zinc-blende InN, substitutional niobium impurity at the indium site, 1 in 16 | LDA+U (remark: doubtful: the moment doesn't fit the electron count, so bands are partly filled on this k-mesh) | cell spin magnetic moment: 0.571 μB | largest atomic spin magnetic moment: 0.033 μB
PdSiS3 in C2/m, substitutional gold impurity at the palladium site, 1 in 6 | mTASK | cell spin magnetic moment: 0.995 μB | largest atomic spin magnetic moment: 0.319 μB
PbN2S2 in P212121, neutral N vacancy (1-fold site), 40-atom cell | r²SCAN | cell spin magnetic moment: 1 μB | largest atomic spin magnetic moment: 0.381 μB
Si in P2221, neutral H interstitial, 72-atom cell | r²SCAN | cell spin magnetic moment: 1 μB | largest atomic spin magnetic moment: 0.155 μB
Ga4BaO7 in Pmn21, substitutional lead impurity at the gallium site (site 2 of 2), 1 in 16 | mBEEF | cell spin magnetic moment: 1 μB | largest atomic spin magnetic moment: 0.305 μB
Mg2MnCl6, neutral Mn-on-Mg antisite in a sheet, 27-atom cell | r2SCAN+rVV10 | cell spin magnetic moment: 20 μB | largest atomic spin magnetic moment: 4.562 μB
CuPt8 in I4/mmm, substitutional nickel impurity at the platinum site (next to 2 Cu and 10 Pt), 12.5% Ni | r²SCAN (remark: doubtful) | cell spin magnetic moment: 1.899 μB
Al3B3P4As2 in Cm, neutral arsenic vacancy (4-fold site), 48-atom cell | AM05 | cell spin magnetic moment: 0.998 μB | largest atomic spin magnetic moment: 0.242 μB
Mg3CrN4 in Pmn21, Si substituting for N (site 1 of 3), 6.25% Si | LDA+U | cell spin magnetic moment: 1.001 μB | largest atomic spin magnetic moment: 1.092 μB
PbCs2Cl2At2 in I4/mmm, neutral hydrogen at an interstitial site, 35-atom cell | r²SCAN | cell spin magnetic moment: 1 μB
ordered Mg0.375Cd0.375Zn0.25S in P-4, neutral zinc vacancy (site 2 of 2), 32-atom cell | MS2 | cell spin magnetic moment: 2 μB | largest atomic spin magnetic moment: 0.299 μB
ZnMnSr2O2S2 in Cm, neutral zinc vacancy, 32-atom cell | r2SCAN+rVV10 | cell spin magnetic moment: 0.000 μB | largest atomic spin magnetic moment: 3.834 μB
vacancy-ordered double perovskite Rb2ZrCl6 in Fm-3m, neutral Zr vacancy, 36-atom cell | mBEEF | cell spin magnetic moment: 4.001 μB | largest atomic spin magnetic moment: 0.495 μB
V2ZnO6 in Amm2, neutral zinc antisite on the vanadium site (7-fold site), 36-atom cell | r²SCAN (remark: doubtful: the moment doesn't fit the electron count, so bands are partly filled on this k-mesh) | cell spin magnetic moment: 2.78 μB | largest atomic spin magnetic moment: 1.527 μB
Fe3As in Pm-3n, substitutional silicon impurity at the arsenic site, 1 in 8 | SCAN+rVV10 (remark: doubtful) | cell spin magnetic moment: 60.28 μB
Mn3Nb2Ge in R-3m, neutral germanium antisite on the niobium site, 24-atom cell | HSE06 (remark: doubtful) | cell spin magnetic moment: 31.82 μB